Within PBEsol, Zr2CuSe4 in No. 227 (ε_biax = +1% in the (110) plane) is found to have a ρ_calc of 5.893 g cm⁻³, a mean NN distance of 2.455 Å, a d_min(Se–first shell) of 2.358 Å, a distance from selenium to the furthest atom in its first coordination sphere of 2.359 Å and a strain along the (110) plane normal of -1.145 %.